{"formula": "AlN(10-10), with one NH2 on each top Al and one H on each top N", "case": "Ti atom (in Cl3Ti; bonded to 3 Cl, and to 2 N of the surface) of the adsorbed product of the step N-H* + TiCl4 → N-TiCl3* + HCl, coverage 1.08 per nm²", "xc": "r2SCAN+rVV10", "remark": "the product may have lower forms", "shortest Ti–Cl bond [Å]": 2.26, "d_max(Ti–Cl) [Å]": 2.45, "min. Ti-N bond length (to surface) [Å]": 1.70, "Ti-N bond length to surface (max) [Å]": 2.25, "height above the topmost non-hydrogen atom of the adsorbate-free surface [Å]": 1.2}
{"formula": "W(110), with half a layer of O in threefold hollows (2×1)", "case": "Ti atom (in Cl3Ti; bonded to 3 Cl, and to 2 O of the surface) of the adsorbed product of the step TiCl4 → TiCl3* + Cl*, coverage 0.88 per nm²", "xc": "r2SCAN+rVV10", "remark": "the product may have lower forms", "shortest Ti–Cl bond [Å]": 2.22, "d_max(Ti–Cl) [Å]": 2.57, "min. Ti-O bond length (to surface) [Å]": 1.87, "Ti-O bond length to surface (max) [Å]": 1.96, "height above the topmost non-hydrogen atom of the adsorbate-free surface [Å]": 1.2}
{"formula": "fluorinated (-111) face of monoclinic-phase HfO₂ carrying 18.3 fluorine atoms per square nanometer", "case": "Ti atom (bonded to 4 Cl, and to 2 F of the surface) of intact adsorbed TiCl4, areal coverage of 0.76 per square nanometer", "xc": "r2SCAN+rVV10", "remark": "the surface is metastable, as it has a lower form; partly dissociated, with a bond stretched by over 18%; a bond of the surface opens", "shortest Ti–Cl bond [Å]": 2.17, "d_max(Ti–Cl) [Å]": 2.73, "min. Ti-F bond length (to surface) [Å]": 2.07, "Ti-F bond length to surface (max) [Å]": 2.10, "height above the topmost non-hydrogen atom of the adsorbate-free surface [Å]": 1.3}